Computed values

With DFT (PBEsol), we obtain for F₂FeO₂Sr₂ (I4/mmm) (uniaxial strain ε = -2.4% along [110]) a theoretical band gap of 0.00 eV.

Calculations on Al₃RhSn₂Ti₃ (P-62m) with PBEsol+SOC yield a theoretical band gap of 0.00 eV.

Calculations on La₂SbTe (P4/mmm) with HISS+SOC yield a theoretical band gap of 0.00 eV.

Calculations on BrK₂O₆Y (Fm-3m) (lattice parameters set to K₂YO₆I values) with vdW-DF-cx yield a theoretical band gap of 0.00 eV.

Calculations on CSiTi₂ (P4/mmm) (uniaxial strain ε = -0.5% along [100]) with AM05 yield a theoretical band gap of 0.00 eV.

With r2SCAN-L, we obtain for PbS₄Sn₂Zn (Cm) (under biaxial strain of +3% in the (100) plane) a theoretical band gap of 1.36 eV.

With HSE06 hybrid DFT, we obtain for BS₃Y (C2/m) a theoretical band gap of 2.39 eV.

With HSE06 hybrid DFT, we obtain for Al₂CuNiRu (I4mm) (uniaxial strain ε = -1.2% along [110]) a theoretical band gap of 0.00 eV.

Calculations on C₆NbRuW₄ (P-6m2) with revTPSS yield a theoretical band gap of 0.00 eV.

Calculations on rock-salt CdS (Fm-3m) (+2% biaxial strain in the (001) plane, other dimensions held) with HSE06 hybrid DFT yield a theoretical band gap of 0.85 eV. As measured, unstrained CdS (phase not stated) has a band gap of 2.4 eV (bulk macrocrystals).

Calculations on La₄Sc (I4/m) with HSE06 hybrid DFT yield a theoretical band gap of 0.00 eV.

Calculations on CaCu4In (F-43m) (+1.5% uniaxial strain along [001], other dimensions held) with HSE06 hybrid DFT yield a theoretical band gap of 0.00 eV.

Calculations on RhPt2NiAl4 (Cmmm) with HSE06 hybrid DFT yield a theoretical band gap of 0.00 eV.

With r2SCAN meta-GGA, we obtain for Al₂As₃In₃P₂ (R3m) (under biaxial strain of -0.5% in the (0001) plane) a theoretical band gap of 0.93 eV.

Calculations on Pd₆TaZn (P4/mmm) with r2SCAN meta-GGA yield a theoretical band gap of 0.00 eV.

Calculations on AgCu₂SbTe₄ (I-42m) (+1.5% (110) biaxial strain, out-of-plane dimension fixed) with HSE06 hybrid DFT (remark: doubtful) yield a theoretical band gap of 0.28 eV.

With HSE06 hybrid DFT, we obtain for NiRu₃ (Pmm2) a theoretical band gap of 0.00 eV.

With MVS, we obtain for GaInS₂Se (Cmc2₁) a theoretical band gap of 2.70 eV.

With HISS, we obtain for MoS₂Se₂Sn (P3m1) a theoretical band gap of 0.00 eV.

With HSEsol, we obtain for AlBaMg (I4/mmm) (uniaxial strain ε = -2% along [110]) a theoretical band gap of 0.00 eV.

Calculations on Na2BeGeSe4 (I-4) with HSE06 hybrid DFT yield a theoretical band gap of 2.95 eV.

With HSE06 hybrid DFT, we obtain for Sr2CaMgO4 (Cmmm) a theoretical band gap of 4.70 eV.

Calculations on SSe₃Sn₈Te₄ (R-3m) (lattice parameters set to Pb₈SSe₃Te₄ values) with HSE12s+SOC (remark: doubtful: the gap is so narrow that the bands may be crossed or inverted) yield a theoretical band gap of 0.04 eV.

Calculations on AuSi (Immm) (on the lattice of CuSi) with r2SCAN+SOC yield a theoretical band gap of 0.00 eV.